Within SCAN, GaAlHgTe2Se2 (P1) (remark: doubtful: it includes the strain energy of another functional's geometry) is found to have an energy of formation of -0.52 eV per atom.
RhMgSb (F-43m) was studied in PBEsol, where its energy of formation equals -0.50 eV per atom.
Ag5Cu4 (Fmmm) was studied in r2SCAN, where its energy of formation equals 0.04 eV per atom.
Within PBEsol, VCo3Se4 (P-43m) is found to have an energy of formation of -0.37 eV per atom.
Ag4Zn3 (P6/mmm) was studied in HSE06, where its energy of formation equals 0.00 eV per atom.
trigonal silver fulminate (AgNCO) (R-3) was studied in GAM (remark: doubtful: it includes the strain energy of another functional's geometry), where its energy of formation equals 0.31 eV per atom.
Within TPSS, TaZr2Ge6 (C222) (remark: doubtful: it includes the strain energy of another functional's geometry) is found to have an energy of formation of -0.54 eV per atom.
RhPoBr (C2/m) was studied in r2SCAN+rVV10 (remark: doubtful: it includes the strain energy of another functional's geometry), where its energy of formation equals -0.52 eV per atom.
In5PAs2Sb2 (Imm2) was studied in r2SCAN+SOC (remark: doubtful: it includes the strain energy of another functional's geometry), where its energy of formation equals -0.31 eV per atom.
Within PET-OMat-S (machine-learned potential), Pb5Ba3 (Cmcm) is found to have an energy of formation of -0.52 eV per atom.
CuCs3FrBr3 (Amm2) was studied in HSE06, where its energy of formation equals -1.35 eV per atom.
Within r2SCAN, W4MoC5 (P-6m2) is found to have an energy of formation of -0.23 eV per atom.